{"compound": "SrB6", "space_group": "Pm-3m", "system": "-2.4% uniaxial strain along [110]", "method": "PET-OMAD-S (machine-learned potential)", "remark": "without LO-TO splitting", "highest zone-center phonon [cm⁻¹]": 1207}